Computed values

r2SCAN shifted to the HSE06 gap gives SrCaCr2O8 (strontium calcium chromium oxide) in I-4m2, tetragonal an ordinary refractive index at 589 nm of 2.05 and a refractive index along the c axis at 589 nm of 2.17.